{"compound": "Cu-Cu contact between fcc (111) faces with interfacial F at 7.5 at/nm²", "system": "listed from the bottom up, close-packed rows parallel, the two leads twinned", "method": "r²SCAN", "remark": "an idealized interface", "net Bader charge per area of the F [e/nm²]": -5.4}
{"compound": "the fcc Rh(111) / 12.4 F atoms per nm² / fcc Rh(111) junction", "system": "listed from the bottom up, close-packed rows parallel, the two leads twinned", "method": "r²SCAN", "remark": "an idealized interface", "net Bader charge per area of the F [e/nm²]": -7.7}